Calculated properties

Task: estimate the RPBE ΔSCF on r²SCAN+rVV10 geometries result for a C atom (bonded to 3 H and N; one of 6 alike) of intact adsorbed Al(NMe2)3 on clean (110) surface of molybdenum (surface concentration Γ = 0.89 nm⁻²) (remark: its lab check passed, but had no case like this).
Answer: BE(C 1s) relative to the Fermi edge with single-line experimental calibration 285.61 eV

Q: What does DD-PBE0 on HSE06 geometries give for Zn at the In position adjacent to Al at the In position in bixbyite In2O3 (charge 0, spin 1/2, on the In site with 6 O at a mean 2.18 Å and the In site with 6 O at a mean 2.19 Å, about C1 symmetry, nucleus: Zn with 4 O at 2.01 to 2.14 Å, part of the defect, 2.65 Å from the atom with the most spin) (remark: a lower, rearranged state exists)?
A: The C_Q(⁶⁷Zn) is -19.5 MHz and the net unpaired spin inside the atomic Voronoi polyhedron is -0.001 electrons.